First-principles data

crystal	space group	system	functional	remark	result
aqueous cleavage of the Si-O bond of SiF3-OB(OH)3⁻ (a cluster model of borosilicate glass) by HF with H3O⁺	-	3 more waters included explicitly, 1 mol dm⁻³ etchant with its components already associated, proceeds associatively	PBE0-D3(BJ)/SMD//B3LYP-D4	this method missed its lab check	activation free energy at 25 °C (largest rise from the reactants or any earlier minimum) 32.5 kJ/mol; log₁₀(k_TST/s⁻¹) per bond (25 °C, [preassociated etchant] = 1 M) 7.1
Mo(110)/amorphous Al2O3/Mo(110) with an excess of 6.2 O atoms nm⁻²	-	Mo atom (bonded to 1 H at 1.89 Å, 1 O at 2.14 Å and 6 Mo at 2.61 to 3.21 Å; bonded to the added H; in the electrode's outer plane) at interstitial H (1.1 Å outside the electrode's outer plane) in a stack	PBEsol ΔSCF on r²SCAN geometries	atoms' shifts narrowly missed their lab check; one small model of the interface; the stack has a lower, rebuilt form	Mo 3d5/2 CEBE (zero at EF, scale calibrated to one measured line) 228.22 eV; Mo 3d core-level shift relative to the mean binding energy inside the defect-free electrode 0.09 eV; Mo 3d binding energy shift due to initial-state effects, relative to the line averaged over the electrode interior before the defect is introduced 0.15 eV; ΔEB(Mo 3d), final-state component, with zero at the mean line inside the electrode of the defect-free stack -0.06 eV
gaseous Cu(acac)(thf)	-	acac: acetylacetonato, thf: tetrahydrofuran	PBE0-D3(BJ)	-	smallest Cu-O interatomic distance, central atom to ligand 1.866 angstrom; d_max(Cu-O), center to ligand 2.091 angstrom; intrinsic atomic orbital charge on the central Cu 0.67 e; q(Cu) of the central atom from Bader analysis 0.69 e
amorphous indium-gallium oxide (1:2 In:Ga)	-	O atom (bonded to 1 In and 2 Ga at 1.81 to 2.13 Å) (the lower in coupling of 2 such), defect-free quenched configuration #1	DFT (r2SCAN)	such values missed their lab check; a learned potential made the glass	¹⁷O quadrupolar coupling constant C_Q 4.48 MHz; EFG asymmetry parameter η 0.32
Rh2YSi2	I4/mmm, #139	orientation-averaged, single crystal, diffuse surface scattering (p = 0)	PBEsol + a Boltzmann size-effect model	not checked against measurements; its bulk resistivity comes from a calculation that missed its lab check	thin-film resistivity at 295 K and 5 nm thickness 36.0 μΩ cm; thin-film resistivity at 295 K and 10 nm thickness 27.7 μΩ cm; thin-film resistivity at 295 K and 20 nm thickness 23.2 μΩ cm; thin-film resistivity at 295 K and 50 nm thickness 20.5 μΩ cm
dissociative electron attachment to gas-phase CF3Br yielding F⁻ and CF2Br	-	-	ωB97M-V//ωB97X-D3(BJ)	not checked against measurements	thermodynamic energy threshold E_thr at 0 K 1.91 eV
amorphous gallium-zinc oxide (2:1 Ga:Zn)	-	Ga atom (neighbours O at 1.85, 1.87, 1.92 and 1.97 Å; nearest metal Ga at 2.92 Å; 2.21 Å from the defect) at an O vacancy (charge +1; the missing O was bonded to 3 Ga; nearest metals Ga at 1.6 Å, Ga at 1.9 Å, Ga at 2.2 Å, Zn at 3.4 Å and Ga at 3.5 Å)	LAK on r²SCAN geometries	not checked against measurements; a learned potential made the glass; the isotropic part lacks core polarization; this form is never the stable one in HSE06	⁶⁹Ga Fermi-contact hyperfine constant -5.1 MHz; principal value of A(⁶⁹Ga) with the smallest magnitude 9.1 MHz; principal ⁶⁹Ga hyperfine coupling constant of intermediate magnitude -11.6 MHz; principal ⁶⁹Ga hyperfine coupling constant of largest magnitude -12.8 MHz
Cu2O(100) with 5.6×10¹⁴ cm⁻² bridging OH (copper native oxide model)	-	reaction O-H* + Ru(EtCp)2 → O-Ru(EtCp)* + EtCpH (Ru(EtCp)2 = bis(ethylcyclopentadienyl)ruthenium), 10 Pa gas pressure, 1.43 nm² cell	transition-state theory on r²SCAN+rVV10	this method missed its lab check on sticking probabilities; with estimated vibrations	log10 of the site-normalised net rate (s⁻¹) at 150 °C, parallel reactions not considered -15.1; log10 of the site-normalised net rate (s⁻¹) at 250 °C, parallel reactions not considered -12.0; log10 of the site-normalised net rate (s⁻¹) at 350 °C, parallel reactions not considered -9.8; log10 of the site-normalised net rate (s⁻¹) at 450 °C, parallel reactions not considered -8.3
bare W(110) surface	-	reaction HfCp(NMe2)3 → Hf(C5H5)(NMe2)2* + NMe2* (HfCp(NMe2)3 = (cyclopentadienyl)tris(dimethylamido)hafnium) at a full inhibitor layer of 3-hexyne (bound by hexyne → C6H9* + ½ H2; 3.4 per nm²), 1.48 nm² surface unit cell	r²SCAN+rVV10	not checked against measurements; from a constrained structure, not a true saddle; the inhibitors move aside, over an unknown barrier	saddle-point energy relative to the isolated reactants 4.00 eV; ETS − EIS, with the adsorbed state as initial state (IS) 4.82 eV; shift of the transition-state energy by the inhibitor, inhibited less uninhibited surface, each at its best site 6.96 eV
C	Fd-3m	Cu on C's site, charge -1, 2 unpaired electrons, no free-carrier scattering, 1e20 defects/cm³	HSE06 (partly with r²SCAN force constants) + T-matrix and Boltzmann transport	the same calculation in r2SCAN missed its lab check on dopants that give free carriers; leaves out scattering by the defect's spin or reorientation; rough, as its spin state depends on the k-points	mean rate of pure mass-difference scattering of phonons by defects at 4 THz 0.97 ns⁻¹; mean rate of pure mass-difference scattering of phonons by defects at 6 THz 7.6 ns⁻¹; mean rate of pure mass-difference scattering of phonons by defects at 8 THz 54 ns⁻¹; mean rate of pure mass-difference scattering of phonons by defects at 12 THz 340 ns⁻¹; mean rate of pure mass-difference scattering of phonons by defects at 16 THz 85 ns⁻¹; mean rate of pure mass-difference scattering of phonons by defects at 24 THz 74 ns⁻¹
one Xe atom on free-standing graphene with a ten-atom hole (two fused rings) whose 8 rim atoms each carry one H	-	-	r²SCAN+rVV10	-	zero-point energy correction at the permeation transition state relative to the free gas 0.011 eV
GaAs	-	H at an interstitial site neighboring a substitutional O impurity at the As site, charge +2, atom: O with 1 H at 0.98 Å and 2 Ga at 2.05 to 2.06 Å, part of the defect	DFT (r2SCAN)	-	ground-state Bader charge of O -1.21 e
Si(111) with one H bonded to every outermost Si atom	-	etch step (*Si)GeH(OH)2 → *SiH + Ge(OH)2(g) (Ge(OH)2 leaving), surface unit cell of 1.15 nm²	transition-state theory on ωB97M-V//r²SCAN+rVV10	r2SCAN+rVV10 missed its lab check on barriers	base-10 logarithm of the rate constant over the barrier, in s⁻¹, at 25 °C -17.9; base-10 logarithm of the rate constant over the barrier, in s⁻¹, at 250 °C -4.7; base-10 logarithm of the rate constant over the barrier, in s⁻¹, at 600 °C 2.4
baddeleyite-type HfO2	-	substitutional C impurity at the O site, O_3c site, defect charge +4, C relaxed to an interstitial-like position next to the vacated site, n_def = 1×10²⁰ cm⁻³, without scattering by free carriers, averaged over x, y and z	PBEsol (partly with r²SCAN force constants) + T-matrix and Boltzmann transport	the same calculation in r2SCAN missed its lab check on dopants that give free carriers; the defect's scattering is probably a little low; the host's anharmonic force constants fit less well than usual	κL (300 K, boundary MFP 20 nm) 4.07 W m-1 K-1; κL (300 K, boundary MFP 100 nm) 5.75 W m-1 K-1; κL (300 K, boundary MFP 1000 nm) 7.78 W m-1 K-1
gas-phase reaction Hf(NMe2)4(NH3) → Hf(NMe2)4 + NH3	-	-	ωB97M(2)//PBE0-D3(BJ)	not checked against measurements	ΔH_diss(298 K) of the bond 42.8 kJ/mol
Ru(0001) slab with H adatoms in threefold fcc sites at full monolayer coverage	-	N atom (in C7H20NSi, which has no bond to the surface; bonded to H, 2 C and Si) of reacted SiMe3(NEt2) (turned into C7H20NSi (with H from the slab, with no bond to the surface)), surface concentration Γ = 0.99 nm⁻²	r²SCAN+rVV10	other products may be lower	bond distance R(N–H) 1.05 angstrom; bond distance R(N–C) 1.51 angstrom; bond distance R(N–Si) 1.88 angstrom; height relative to the topmost heavy atom of the surface before adsorption 3.5 angstrom
Al3Sc	Pm-3m	Ni on Al's site, rich limits set by the pure elements or spontaneous vacancies, ignoring other compounds	RPBE on r²SCAN geometries	not checked against measurements	Ni impurity formation energy in the Al-rich limit, referenced to bulk Ni -0.34 eV; Ni impurity formation energy in the Sc-rich limit, referenced to bulk Ni -0.93 eV
Pca2₁ Hf0.5Zr0.5O2 with 6.25% Gd on cation sites, compensated by vacancies on 1.56% of O sites	-	εxx = εyy = +3% referred to the polar phase's (001) plane, this phase's own lowest-energy orientation, one SQS realization, Hf15Zr15Gd2O63	r²SCAN+rVV10	-	average effective coordination number of O 3.2; average bond length of O 2.149 angstrom
AlN(10-10), with one NH2 on each top Al and one H on each top N, after adsorbing 8.6 HCl per nm²	-	surface unit cell of 0.93 nm²	r²SCAN+rVV10	from a provisional projection	bond-averaged Cl-Al ICOHP for added Cl atoms with Al coordination number 1 -7.00 eV; avg. Cl-Al bond order from ICOBI, added Cl on 1 Al 0.79
PF3* on CO-precovered Rh(111), 4.0 CO nm⁻²	-	1.01 nm² surface supercell	rev-vdW-DF2	this method missed its lab check on clean surfaces	adsorption energy E_ads (negative = bound) -1.76 eV; change in adsorption energy relative to the clean surface (positive = weaker binding) 0.06 eV
uncharged aqueous species [Al(HO2)3(H2O)3]	-	octahedral, singlet, ligand bound by 3 O, protonated at O ×3; ligand, in any protonation state: peroxide	B3LYP-D4/C-PCM with no outer waters	-	minimum bond distance r(Al–O_lig) 1.854 angstrom; longest bond length from Al to the ligand's O 1.878 Å; r_min(Al–O_water) 1.969 angstrom; longest Al–OH2 bond length 1.997 angstrom
threefold-coordinated Si atom with three Si neighbors close to the interface of Si(001) with nitrided SiO2	-	z = 1.4 Å into Si, with z = 0 at interface 1	hybrid DFT (HSE06)	one site in one model; this method failed its lab check	vertical charge transition level above the Si VBM (charge 0 → -1) 1.16 eV; Franck-Condon shift in the final state of the 0 → -1 charge transition 0.34 eV; vertical charge transition level above the Si VBM (charge -1 → 0) 0.38 eV; Franck-Condon shift in the final state of the -1 → 0 charge transition 0.44 eV; offset ΔQ of the potential energy minima in the configuration coordinate diagram, 0/-1 2.7 amu^½ Å
gas-phase ion-pair formation e⁻ + Ti(NMe2)2(OH) → Ti(NMe2)(OH)⁺ + NMe2⁻ + e⁻	-	-	PBE0-D3(BJ)//ωB97X-D3(BJ)	not checked against measurements	thermodynamic energy threshold E_thr at 0 K 9.18 eV
gaseous SiI(NMe2)	-	name: (dimethylamido)iodosilicon	ωB97M-V//ωB97X-D3(BJ)	-	lowest-energy spin multiplicity 1